Calculated properties

Compound & Symmetry & System & Theory & Remark & Result \\
\hline
W at the coincidence interface of Mo(110) with Ti-terminated TiN(111) & - & one solute atom per 0.98 nm², matched at 14:13 surface cells, rotated by 0.8°, TiN strained by 0.2% and -2.7% & DFT (PBEsol) & not checked against measurements; an idealized interface, with no sites tried inside the TiN & segregation energy from a substitutional site in bulk Mo (negative if bound) (most stable site) 0.01 eV \\
the gas-phase dissociative ionization e⁻ + PMe2Ph → PMe2⁺ + Ph + 2 e⁻ & - & - & r2SCAN-D4//ωB97X-D3(BJ) & not checked against measurements & thermochemical threshold energy at 0 K 11.31 eV \\
3C-SiC & F-43m & C on Si's site, 3C polytype, charge 0, Td symmetry & HSE06 at r2SCAN's lattice & - & mean distance from C to 4 C neighbours (for the defect's C) 1.670 Å \\
metal-ferroelectric-metal stack of (001)-oriented P4mm PbZr$_{0.5}$Ti$_{0.5}$O$_3$ and Cu(001) electrodes at zero bias & - & 17 cation planes thick, ending in (Zr,Ti)O2, ordered alloy, fcc Cu strained to fit the film, abrupt single-domain model, planes counted from the interface that the polarization points away from & r2SCAN+rVV10 & not checked against measurements & mean cation Bader charge in cation plane 13 2.47 e; mean cation Bader charge in cation plane 14 1.40 e; mean cation Bader charge in cation plane 15 2.47 e; mean cation Bader charge in cation plane 16 1.39 e; mean cation Bader charge in cation plane 17 2.28 e \\
reaction MoCp(CO)2(NO)* → Mo(CO)2(NO)* + (Cp)* on Mo(110) precovered with 1.7 (Cp) per nm² & - & A = 1.75 nm² & rev-vdW-DF2 & this method missed its lab check on clean surfaces' barriers; an adsorbed state may be short-lived; it may split as it lands; the barrier may be too high, as the path starts above the reactants' lowest state & activation barrier from the adsorbed reactant 2.92 eV \\
2H-MoSe$_2$ & P6$_3$/mmc & yttrium atom occupying a molybdenum lattice site (Y$_{\mathrm{Mo}}$), μ$_i$ = μ$_i$(pure element) for every species & rev-vdW-DF2 with HSE06 band edges & not checked against measurements & formation energy with Fermi level in mid gap -0.08 eV; most stable charge with Fermi level in mid gap -2 e \\
β-Si3N4 & P63/m & C on Si's site next to Mg on Si's site, charge 0, C1 symmetry, local vibrational mode: the 2nd highest of 4 found about its light atoms & r2SCAN meta-GGA & further local modes may be missing & share of the mode's kinetic energy (on the defect's C) 0.51; share of the mode's kinetic energy (on an N 1.40 Å from the defect's C) 0.16; share of the mode's kinetic energy (on an N 1.42 Å from the defect's C) 0.07; share of the mode's kinetic energy (on an N 1.32 Å from the defect's C) 0.03; angle of the motion from the c axis (for the defect's C) 57 degrees \\
amorphous InGaZnO$_4$ (a-InGaZnO$_4$) & - & O atom (bonded to 2 In and 2 Zn; 3.80 Å from the defect) at an O vacancy holding one H (charge -1; as H on metal; the missing O was bonded to 3 In and 1 Zn; nearest metals Zn at 1.6 Å, In at 2.0 Å, In at 2.3 Å, In at 2.5 Å and Ga at 3.6 Å) & LAK on r2SCAN geometries & such values missed their lab check; a learned potential made the glass; metals trap two of the electrons, and in HSE06 such forms are almost never as stable as charge +1 & quadrupole coupling C_Q of ¹⁷O -1.32 MHz \\
Ta & Im$\bar{3}$m & substitutional zinc (Zn$_{\mathrm{Ta}}$) & r2SCAN meta-GGA & the same calculation in PBEsol missed its lab check & isotropic principal value of the elastic dipole (positive if it expands the crystal) -4.2 eV \\
AgAuCd2 & Fm-3m & r2SCAN structure & r2SCAN meta-GGA & the lattice has imaginary phonons at 295 K in one or more functionals & ballistic conductance per area (across the (001) plane) 0.782 ×10¹⁵ S/m²; ballistic conductance per area (across the (110) plane) 0.764 ×10¹⁵ S/m²; ballistic conductance per area (across the (111) plane) 0.794 ×10¹⁵ S/m² \\
amorphous In-Ga-Zn-O (In:Ga:Zn = 1:3:2) & - & O atom (bonded to 2 Ga and 1 Zn at 1.85 to 2.01 Å), undefected host, quenched structure no. 2 & r2SCAN with semicore states & such values missed their lab check; a learned potential made the glass & quadrupole coupling C_Q of ¹⁷O 4.32 MHz \\
wurtzite GaN with Ca on 12.5% of the cation sites and Si on 12.5% of the cation sites & - & stress-free, one quasi-random Ga36Ca6Si6N48 cell & HSE06 hybrid DFT & not checked against measurements & electromechanical coupling kt² 2.1 % \\
isolated neutral K–La atom pair & - & lowest-energy spin-unrestricted solution found & scalar-relativistic r2SCAN & - & expectation value of S² (2 Å apart) 2.03; expectation value of S² (2.2 Å apart) 2.04; expectation value of S² (2.4 Å apart) 2.07; expectation value of S² (2.6 Å apart) 2.14; expectation value of S² (2.8 Å apart) 2.22; expectation value of S² (3 Å apart) 2.27 \\
the B20 CoSi(001) / 7 atomic planes of Ta-terminated rock-salt TaN(111) / B20 CoSi(001) junction & - & listed from the bottom up, matched at 5:12:5 surface cells, strained by up to 2.7%, each crystal's close-packed rows turned from the last one's by 7° then 7° & r2SCAN + Landauer transport & this method missed its lab check on sharp joins of pure metals; an idealized interface; may not be converged; sensitive to the cell, as the crystal has few channels & specific resistance 52.2 fΩ m²; mean electron reflection probability 78.3 %; Landauer conductance per area 0.01500 ×10¹⁵ S/m² \\
(10$\bar{1}$4) MgCl$_2$ surface & - & reaction Mg* + 2 Cl* + 2 NH3(g) → Mg vacancy + Mg(NH2)2(g) + 2 HCl(g) at a top Mg atom (originally bonded to 5 Cl), cell area 1.56 nm² & ωB97M-V//r2SCAN+rVV10 & r2SCAN+rVV10 missed its lab check on which materials etch & overall reaction energy per atom removed 6.39 eV \\
HCOOH adsorbed on silicon (100)-(2×1) terminated with one H per dimer atom & - & coverage 0.85 per nm², reacted: CH3O2 (with H from the surface, on Si) & RPBE-D3//r2SCAN+rVV10 & not checked against measurements; other products may be lower & reactive adsorption energy from the gas (negative if exothermic) -0.81 eV \\